Simulation summary

[r2SCAN+rVV10] a-(In₂O₃)₀.₅₇(Ga₂O₃)₀.₄₃ (remark: a learned potential made the glass): harmonic heat capacity at 500 K = 0.470 J/g·K, harmonic heat capacity at 600 K = 0.484 J/g·K
[r2SCAN+rVV10] a-Sb₄₃Se₅₇ (remark: a learned potential made the glass): harmonic heat capacity at 100 K = 0.200 J/g·K, harmonic heat capacity at 150 K = 0.227 J/g·K, harmonic heat capacity at 200 K = 0.239 J/g·K, harmonic heat capacity at 250 K = 0.245 J/g·K, harmonic heat capacity at room temperature = 0.248 J/g·K, harmonic heat capacity at 400 K = 0.252 J/g·K
[r2SCAN+rVV10] a-Si₅₉C₇H₃₄ (at.%, 2.000 g/cm3) (remark: a learned potential made the glass; the alloy has partly unmixed): harmonic heat capacity at 500 K = 1.06 J/g·K, harmonic heat capacity at 600 K = 1.11 J/g·K
[r2SCAN+rVV10] a-(Al₂O₃)₀.₃₀₇(SiO₂)₀.₄₅₈(BaO)₀.₂₃₅ (remark: a learned potential made the glass): harmonic heat capacity at 500 K = 0.730 J/g·K, harmonic heat capacity at 600 K = 0.770 J/g·K
[r2SCAN+rVV10] a-(HfO₂)₀.₇₇₅(Al₂O₃)₀.₁₅₆(ZrO₂)₀.₀₆₉ (remark: a learned potential made the glass): harmonic heat capacity at 100 K = 0.125 J/g·K, harmonic heat capacity at 150 K = 0.192 J/g·K, harmonic heat capacity at 200 K = 0.247 J/g·K, harmonic heat capacity at 250 K = 0.290 J/g·K, harmonic heat capacity at room temperature = 0.322 J/g·K, harmonic heat capacity at 400 K = 0.363 J/g·K
[r2SCAN+rVV10] a-(SiO₂)₀.₆₁₃(Al₂O₃)₀.₂₂₇(MgO)₀.₁₆ (remark: a learned potential made the glass): harmonic heat capacity at 100 K = 0.263 J/g·K, harmonic heat capacity at 150 K = 0.427 J/g·K, harmonic heat capacity at 200 K = 0.565 J/g·K, harmonic heat capacity at 250 K = 0.679 J/g·K, harmonic heat capacity at room temperature = 0.772 J/g·K, harmonic heat capacity at 400 K = 0.909 J/g·K
[r2SCAN meta-GGA] amorphous Fe56Co20B16Si8 (remark: a learned potential made the glass): harmonic heat capacity at 100 K = 0.231 J/g·K, harmonic heat capacity at 150 K = 0.332 J/g·K, harmonic heat capacity at 200 K = 0.393 J/g·K, harmonic heat capacity at 250 K = 0.431 J/g·K, harmonic heat capacity at room temperature = 0.456 J/g·K, harmonic heat capacity at 400 K = 0.485 J/g·K
[r2SCAN+rVV10] a-Hf₀.₇₃La₀.₂₁Ti₀.₀₆O₁.₈₉₅ (remark: a learned potential made the glass): harmonic heat capacity at 100 K = 0.127 J/g·K, harmonic heat capacity at 150 K = 0.186 J/g·K, harmonic heat capacity at 200 K = 0.231 J/g·K, harmonic heat capacity at 250 K = 0.265 J/g·K, harmonic heat capacity at room temperature = 0.289 J/g·K, harmonic heat capacity at 400 K = 0.320 J/g·K
[r2SCAN+rVV10] a-Ge₂₆Te₅₀Se₂₄ (remark: a learned potential made the glass): harmonic heat capacity at 500 K = 0.242 J/g·K, harmonic heat capacity at 600 K = 0.243 J/g·K
[r2SCAN+rVV10] a-(SnO₂)₀.₆₃₄(Ga₂O₃)₀.₂₄₂(ZnO)₀.₁₂₄ (remark: a learned potential made the glass): harmonic heat capacity at 100 K = 0.173 J/g·K, harmonic heat capacity at 150 K = 0.259 J/g·K, harmonic heat capacity at 200 K = 0.327 J/g·K, harmonic heat capacity at 250 K = 0.379 J/g·K, harmonic heat capacity at room temperature = 0.417 J/g·K, harmonic heat capacity at 400 K = 0.466 J/g·K
[r2SCAN+rVV10] a-Si₇₉H₂₁ (at.%, 2.302 g/cm3) (remark: a learned potential made the glass): harmonic heat capacity at 100 K = 0.304 J/g·K, harmonic heat capacity at 150 K = 0.472 J/g·K, harmonic heat capacity at 200 K = 0.609 J/g·K, harmonic heat capacity at 250 K = 0.711 J/g·K, harmonic heat capacity at room temperature = 0.784 J/g·K, harmonic heat capacity at 400 K = 0.878 J/g·K
[r2SCAN+rVV10] a-(HfO₂)₀.₈₇₂(SiO₂)₀.₁₀₃(Ta₂O₅)₀.₀₂₆ (remark: a learned potential made the glass): harmonic heat capacity at 500 K = 0.339 J/g·K, harmonic heat capacity at 600 K = 0.352 J/g·K
[r2SCAN+rVV10] a-Ge₅₀Si₇Sb₁₃S₃₀ (remark: a learned potential made the glass): harmonic heat capacity at 100 K = 0.228 J/g·K, harmonic heat capacity at 150 K = 0.289 J/g·K, harmonic heat capacity at 200 K = 0.323 J/g·K, harmonic heat capacity at 250 K = 0.343 J/g·K, harmonic heat capacity at room temperature = 0.356 J/g·K, harmonic heat capacity at 400 K = 0.370 J/g·K
[r2SCAN+rVV10] a-Ge₂₇Se₅₀S₂₃ (remark: a learned potential made the glass): harmonic heat capacity at 100 K = 0.230 J/g·K, harmonic heat capacity at 150 K = 0.285 J/g·K, harmonic heat capacity at 200 K = 0.316 J/g·K, harmonic heat capacity at 250 K = 0.335 J/g·K, harmonic heat capacity at room temperature = 0.346 J/g·K, harmonic heat capacity at 400 K = 0.358 J/g·K
[r2SCAN+rVV10] amorphous Si68Ca32 oxynitride with 18% N (remark: a learned potential made the glass): harmonic heat capacity at 100 K = 0.270 J/g·K, harmonic heat capacity at 150 K = 0.420 J/g·K, harmonic heat capacity at 200 K = 0.542 J/g·K, harmonic heat capacity at 250 K = 0.641 J/g·K, harmonic heat capacity at room temperature = 0.722 J/g·K, harmonic heat capacity at 400 K = 0.842 J/g·K
[r2SCAN+rVV10] a-Si₀.₆₇B₀.₁₉Al₀.₀₈Ca₀.₀₆O₀.₆₃₇N₀.₇₇₉ (remark: a learned potential made the glass): harmonic heat capacity at 500 K = 0.995 J/g·K, harmonic heat capacity at 600 K = 1.07 J/g·K